Calculated properties

According to HSE06 on r2SCAN geometries, an In atom (neighbours O at 2.11, 2.14, 2.14, 2.19 and 2.35 Å; nearest metal In at 3.09 Å; 2.5 Å from the defect) at an O vacancy holding one H (charge 0; as H on metal; the missing O was bonded to 4 In; nearest metals In at 2.4 Å, In at 2.5 Å, In at 2.5 Å, In at 2.5 Å and In at 2.6 Å) in amorphous In2O3 (remark: not checked against measurements; a learned potential made the glass; it may ionize in a larger cell; this method's Ga and In couplings were 30 to 70% too small in two measured radicals; the isotropic part lacks core polarization; this form is never the stable one in HSE06) has an isotropic ¹¹⁵In hyperfine coupling of 508 MHz, a principal ¹¹⁵In hyperfine value (smallest in size) of 477 MHz, a principal ¹¹⁵In hyperfine value (middle in size) of 478 MHz and a principal ¹¹⁵In hyperfine value (largest in size) of 569 MHz.